Computed values

Compound  Space group  Case  Method  Result
CrCTe  Pmn21  -2% biaxial strain in the (010) plane  PBE  volume 15.1 Å³/atom
Al5InTe3Se3  -  sheet, +4% biaxial strain in its plane  PBEsol  calculated smallest direct gap 1.411 eV